Simulation summary

Ag2HgSnTe4 in I-42m, tetragonal by the study of doping limits (r2SCAN, against HSE06's band edges) → n-type doping limit below the conduction band minimum -0.26 eV, p-type doping limit above the VBM -0.02 eV
Cd3BeTe4 in P-43m by the study of doping limits (r2SCAN+rVV10, against HSE06's band edges) → n-type doping limit below the conduction band minimum 0.39 eV, p-type doping limit above the VBM -0.40 eV, higher of the two doping limits, each measured into the gap from its band edge 0.39 eV